PtIrSi4 (Fddd), gallium at the silicon position, sublattice concentration 1/16 by r2SCAN → near-Fermi-level density of states (DOS, window half-width ≈ 0.4 eV) 0.231 states/eV per atom
Cs4TlBi3 (Pmm2) by r2SCAN → near-Fermi-level density of states (DOS, window half-width ≈ 0.4 eV) 0.386 states/eV per atom
delta-Pd2Al3 (P-3m1), Ir substituting for Al (6-fold site), 1 in 18 by r2SCAN → near-Fermi-level density of states (DOS, window half-width ≈ 0.4 eV) 0.317 states/eV per atom
IrRh6Zn (P4/mmm), neutral Zn-on-Rh antisite (next to 2 Ir, 8 Rh and 2 Zn), 32-atom cell by PBEsol+SOC → near-Fermi-level density of states (DOS, window half-width ≈ 0.4 eV) 1.078 states/eV per atom